First-principles data

When gaseous Hf(NMe2)3(SMe)⁺ (doublet, cation of: tris(dimethylamido)(methanethiolato)hafnium) is calculated with ωB97X-D3(BJ), the maximum Hirshfeld spin population on a single dimethylamido ligand is 0.92 and the Hirshfeld-partitioned spin on the methylsulfanyl ligand is 0.01.